{"formula": "Mo adatom (single) on Mo(110), top layer Mo_3Ga in composition", "xc": "r2SCAN+rVV10", "remark": "the added element's arrangement is assumed", "dTS(ad–Mo), shortest, lowest-barrier hop [Å]": 2.21, "transition-state height above the clean surface's topmost atom, for the lowest-barrier hop [Å]": 1.63, "q_Bader at the saddle point of the easiest hop [e]": 0.02, "unsigned Hirshfeld spin moment of the adatom in the transition state for the easiest hop [Bohr magnetons]": 1.34}
{"formula": "W/Mo(2 ML)/W(110) with the overlayer pseudomorphic, single adatom", "xc": "r2SCAN+rVV10", "remark": "the added element's arrangement is assumed", "nearest-neighbor Mo distance at the lowest-energy site [Å]": 2.40, "elevation above the unadsorbed surface's outermost atom at the energetically lowest site [Å]": 1.80, "Bader partial charge at the energetically preferred site [e]": -0.21, "absolute Hirshfeld spin moment of the adatom at its most stable site [Bohr magnetons]": 0.00}